Calculated properties

| compound | case | method | remark | initial-state O 1s core-level shift (CLS) from the mean O binding energy in the defect-free film [eV] | initial-state ΔBE(O 1s) vs. the same atom without the defect [eV] |
|---|---|---|---|---|---|
| low-density amorphous InGaZnO<sub>4</sub> (5.53 g/cm³) | O atom (bonded to 2 In and 2 Ga; 3.17 Å from the defect) at an O vacancy (charge 0; the missing O was bonded to 2 In and 1 Zn; nearest metals In at 1.6 Å, In at 1.9 Å, Zn at 3.4 Å, Zn at 3.4 Å and Zn at 3.5 Å) | r²SCAN | not checked against measurements; a learned potential made the glass; with the core hole its sign may differ | 0.14 | 0.17 |